CdSbS2Cl (Pnma) / HSE / computed lowest direct bandgap 2.462 eV
CoNiCu (I4mm), (100) surface, 6.2 Å film / GGA-PBEsol / surface energy σ 2.5 J/m²
(001) B1 yttrium(III) nitride surface, 7.3 Å slab / GGA-PBEsol / electron affinity χ 3.0 eV
(001) Zr₂Au surface (I4/mmm), 5.7 Å slab / GGA-PBE (remark: doubtful: it includes the strain energy of another functional's geometry) / surface energy σ 2.1 J/m²
GeSb₂S₂Te₂ (R3m), Mg_Sb (next to 3 S and 3 Te), substitution level 1/8 / LDA / computed E_gap (HOMO-LUMO) 0.000 eV
(10-10) wurtzite magnesium telluride surface, 11.9 Å slab / PBE+D3 / IP 5.9 eV
InScYN₃ (P3m1), Hf_Y, substitution level 1/4 / GGA-PBEsol / length of lattice vector a 3.293 Å / unit-cell edge length c 7.934 Å / average bond length at the dopant site (6 nearest neighbors) 2.250 Å / ΔV/V (per-atom volumes) -1.911 %
1T-stannic sulfide, nanosheet, 1L / PBE+D3(BJ) / directional harmonic mean hole mass ⟨1/mh*⟩⁻¹ 0.475 m0